| formula | space group | case | functional | remark | result |
|---|---|---|---|---|---|
| SbGaO3 | #54 | - | GGA-PBEsol | - | formation enthalpy -1.59 eV atom⁻¹ |
| Sc3CoPt2 | #123 | - | GGA-PBEsol | - | formation enthalpy -0.92 eV atom⁻¹ |
| sodium hexafluorotantalate | #225 | - | HSE06 hybrid DFT | - | calculated direct gap Eg,dir 8.597 eV; isotropic shear modulus μ (Hill approximation) 10.42 GPa; Young's modulus (Voigt–Reuss–Hill average) 27.32 GPa; single-crystal elastic constant C11 59.58 GPa; single-crystal elastic constant C12 6.44 GPa; single-crystal elastic constant C44 4.90 GPa |
| WMo3Se8 | #187 | -0.75% uniaxial deformation along [11-20] | r2SCAN+D3(BJ) | - | cell volume per atom 20.4 Å^3/atom |
| AgSnGaF6 | #149 | ε_biax = -3% in the (11-20) plane | DFT-LDA | - | cell volume per atom 14.2 Å^3/atom |
| PtSe2Br6 | #2 | - | r2SCANh | - | calculated E_gap 1.94 eV |
| Mg3AlN3 | P4/mmm | - | r2SCAN meta-GGA | without LO-TO splitting | highest optical phonon frequency at Γ 983 cm^-1 |
| K3MgCoBiO6 | #5 | - | HSE06 hybrid DFT | without LO-TO splitting | highest optical phonon frequency at Γ 561 cm^-1 |
| Sr3NF3 | P21/m | - | GLLB-SC | - | CBM effective mass 0.49 m0 |
| Si3Ge3N8 | R-3m | on the lattice of Zr3Si3N8 | MACE-MPA-0 (machine-learned potential) | - | lowest Γ-point phonon frequency excluding acoustic modes (imaginary reported as negative) 153.7 cm^-1 |
| lithium hexafluorosilicate | #162 | lattice parameters set to Li2TiF6 values | HSE06 hybrid DFT | - | calculated E_gap 10.38 eV |
| Y2SeH4 | #166 | - | r2SCAN-L | - | CBM effective mass 0.58 m0 |